Calculated properties

According to a mean-field microkinetic model on RPBE//rev-vdW-DF2 (worse than guessing on published processes), the thermal ALD cycle Co2(CO)8 / purge / HCOOH / purge for Co on Co(0001) (doses: 10 Pa for 2 s then 100 Pa for 10 s, with 5 s purges) (remark: this model missed its lab check; the model has no sink for the precursor's carbon, so any that stays limits growth; unlimited, CVD-like growth from an endless supply of gas, with solid C favoured) has a net growth per cycle (GPC) of Co at 100 °C of 2300 atoms/nm² and a net growth per cycle (GPC) of Co at 200 °C of 110000 atoms/nm².